SnZn₅Se₂Te₄ in P3m1 | PET-MAD-S 1.6 (machine-learned potential) | bulk modulus K: 43 GPa
Ba₄AsTe₃ in Pm3̄m | PET-MAD-S 1.6 (machine-learned potential) | lowest zone-centre optic mode frequency (negative when imaginary): 45.38 cm-1